DFT results

Q: What does LAK on r2SCAN geometries give for a Ga atom (bonded to 4 O; 3.10 Å from the defect) at an O vacancy holding one H (charge +1; as H on metal; the missing O was bonded to 2 In and 1 Ga; nearest metals Ga at 1.7 Å, In at 2.1 Å, In at 2.8 Å, Ga at 3.1 Å and Ga at 3.2 Å) in In-Ga-O in the amorphous phase (In:Ga at. ratio 1:1) (remark: such values missed their lab check; a learned potential made the glass)?
A: The gallium-71 quadrupolar coupling C_Q is 16.2 MHz.

Task: estimate the r2SCAN on r2SCAN+rVV10 geometries result for a Cl atom (bonded to Al of the surface; one of 4 alike) of intact adsorbed SnCl4 on bare NiAl(110) (coverage 1.08 per nm²) (remark: partly dissociated, with a bond stretched by over 18%; at best metastable, as a reacted form is lower).
Answer: net Bader charge of the chlorine atom in the ground state -0.77 e, final-state Bader charge of Cl, including the core-hole charge -0.10 e and change in adsorbate Bader electron population from the ground state to the core-hole state (overestimates electron transfer) 0.49

Q: What does harmonic transition-state theory on r2SCAN+rVV10//rev-vdW-DF2 give for the step in which adsorbed Al(CH₃)₂Cl and adsorbed IrF₆ react to give adsorbed Al(CH₃)₂ClF and adsorbed IrF₅ on Al/Ir-terminated IrAl(110) (remark: the same calculation in rev-vdW-DF2 missed its lab check on barriers; further bonds break past the saddle)?
A: The log10 of the reverse rate constant in s⁻¹ at 300 °C, per site at unit coverages is -10.4.

Q: What does ωB97M-V/SMD//B3LYP-D4 give for the aqueous cleavage of the Si-H bond of Si(SiH3)(NH2)(OH)-H (a cluster model of silicon with nitrogen) by HF2⁻ (3 further explicit waters, etchant at 1 mol/L, associative path) (remark: this method missed its lab check; probably overstates the barrier, as another protonated group would leave first)?
A: The activation free energy at 25 °C (largest rise from the reactants or any earlier minimum) is 74.2 kJ/mol, the log₁₀(k_TST/s⁻¹) per bond (25 °C, [etchant] = 1 M) is -0.2 and the log k2 (Eyring, per bond, k2 in M⁻¹ s⁻¹, 25 °C, infinite dilution) is 4.4.